Task: estimate the r2SCAN+D3(BJ)-ATM result for the AlMg2Pd (0001) surface (No. 194) (8.6 Å slab) (remark: doubtful: it includes the strain energy of another functional's geometry).
Answer: specific surface energy 0.98 J/m^2